First-principles data

Crystal & Symmetry & Case & Theory & Result \\
\hline
Pt4Ni3Sn & I4/mmm & (100) surface, 5.8 Å film & PBEsol+DMFT & maximum long-time d-shell magnetic moment in the paramagnetic phase 0.686 Bohr magnetons; maximum instantaneous local moment of a d shell 1.067 Bohr magnetons; quasiparticle mass enhancement factor m*/m$_b$ 2.429 \\
cubic MnPtCuAl & #216 & (110) face, film 6.4 angstroms in thickness & PBEsol+DMFT & maximum long-time d-shell magnetic moment in the paramagnetic phase 3.873 Bohr magnetons; maximum instantaneous local moment of a d shell 3.960 Bohr magnetons \\
hexagonal Ta$_4$NbVN$_6$ & #174 & neutral Ta vacancy (site 1 of 3), calculated in a cell of 36 atoms & PBEsol+DMFT & maximum long-time d-shell magnetic moment in the paramagnetic phase 0.155 Bohr magnetons; maximum instantaneous local moment of a d shell 1.698 Bohr magnetons \\
tetragonal MnCuZn$_6$ & #123 & - & PBEsol+DMFT & maximum long-time d-shell magnetic moment in the paramagnetic phase 2.802 Bohr magnetons; maximum instantaneous local moment of a d shell 3.056 Bohr magnetons \\
cubic TaMn$_4$Cd & #216 & - & PBEsol+DMFT & maximum long-time d-shell magnetic moment in the paramagnetic phase 0.843 Bohr magnetons; maximum instantaneous local moment of a d shell 2.172 Bohr magnetons; quasiparticle mass enhancement factor m*/m$_b$ 1.975 \\
cubic nickel germanate & #227 & - & PBEsol+DMFT & maximum long-time d-shell magnetic moment in the paramagnetic phase 1.872 Bohr magnetons; maximum instantaneous local moment of a d shell 1.906 Bohr magnetons \\
trigonal YPtNi & #157 & Fe-for-Ni substitution (next to 6 Pt and 3 Y), 1/9 substitution & PBEsol+DMFT & maximum long-time d-shell magnetic moment in the paramagnetic phase 2.300 Bohr magnetons; maximum instantaneous local moment of a d shell 2.570 Bohr magnetons \\
tetragonal HfCoSi & #129 & - & PBEsol+DMFT & maximum long-time d-shell magnetic moment in the paramagnetic phase 0.151 Bohr magnetons; maximum instantaneous local moment of a d shell 1.381 Bohr magnetons; quasiparticle mass enhancement factor m*/m$_b$ 1.173 \\
Ti4MnAu3 & P4/mmm & - & PBEsol+DMFT & maximum long-time d-shell magnetic moment in the paramagnetic phase 0.497 Bohr magnetons; maximum instantaneous local moment of a d shell 1.814 Bohr magnetons \\
tetragonal WFeIr$_2$ & #139 & (100) face, film 3.8 angstroms in thickness & PBEsol+DMFT & maximum long-time d-shell magnetic moment in the paramagnetic phase 2.208 Bohr magnetons; maximum instantaneous local moment of a d shell 2.577 Bohr magnetons \\
fcc copper & - & substitutional Mn, doped with 12.5% manganese & PBEsol+DMFT & maximum long-time d-shell magnetic moment in the paramagnetic phase 3.569 Bohr magnetons; maximum instantaneous local moment of a d shell 3.688 Bohr magnetons \\
monoclinic ZrVS$_4$ & #7 & Br-for-S substitution (site 3 of 4), 1/16 substitution & PBEsol+DMFT & maximum long-time d-shell magnetic moment in the paramagnetic phase 1.517 Bohr magnetons; maximum instantaneous local moment of a d shell 2.156 Bohr magnetons \\
hexagonal Ta$_3$V$_2$N$_5$ & #187 & - & PBEsol+DMFT & maximum long-time d-shell magnetic moment in the paramagnetic phase 0.027 Bohr magnetons; maximum instantaneous local moment of a d shell 1.682 Bohr magnetons \\
hexagonal MnFe$_6$Ge & #187 & neutral O interstitial, calculated in a cell of 24 atoms & PBEsol+DMFT & maximum long-time d-shell magnetic moment in the paramagnetic phase 3.124 Bohr magnetons; maximum instantaneous local moment of a d shell 3.414 Bohr magnetons \\
ZrFeZn4 & F-43m & - & PBEsol+DMFT & maximum long-time d-shell magnetic moment in the paramagnetic phase 0.222 Bohr magnetons; maximum instantaneous local moment of a d shell 1.895 Bohr magnetons \\
orthorhombic YMnSi & #62 & neutral Mn vacancy, calculated in a cell of 24 atoms & PBEsol+DMFT & maximum long-time d-shell magnetic moment in the paramagnetic phase 3.348 Bohr magnetons; maximum instantaneous local moment of a d shell 3.536 Bohr magnetons \\